[BEEF-vdW] Zr3Pd2PtZn3In3 (Imm2) (remark: doubtful: it includes the strain energy of another functional's geometry): enthalpy of mixing ΔH_mix from the F-43m end members ZrPtZnIn and ZrPdZnIn = -1.675 meV/atom